Computed values

LaIn3 [#221], (111) surface, 11.1-Å-thick slab
functional: DFT (PBE)
E_surf: 0.69 J m⁻²

TaNbFe4Al2 [#166], (11-20) surface, 4.2-Å-thick slab
functional: DFT (PBEsol)
remark: doubtful: it includes the strain energy of another functional's geometry
E_surf: 2.83 J m⁻²